Simulation summary

| formula | space group | system | functional | remark | result |
|---|---|---|---|---|---|
| PtMn | P4/mmm | +3% biaxial strain in the (100) plane | LDA | doubtful: the run may have ended in a false, metastable or unconverged electronic or spin state | density of states within about 0.4 eV of the Fermi energy 0.665 states/eV per atom |
| ordered PbS0.4Se0.2Te0.4 | I4mm | at 2 GPa | HSE06 | - | calculated VBM–CBM gap 0.65 eV |
| Cu8Ru | I4/mmm | - | r2SCAN | - | cell volume per atom 11.8 A^3/atom |
| LuYAl6 | P4/mmm | - | LDA | - | calculated VBM–CBM gap 0.00 eV |